DFT results

| compound | symmetry | system | functional | remark | result |
|---|---|---|---|---|---|
| (110) Mg₂YAg surface | F4̄3m | film thickness 7.4 Å | r2SCAN+D3(BJ)+SOC | - | calculated VBM–CBM gap 0.0 eV |
| GaAl3As4 | I-42m | neutral Al vacancy (site 2 of 2), 32-atom cell, from the pure elements | MS2 | doubtful: it includes the strain energy of another functional's geometry | energy of formation 4.4 eV |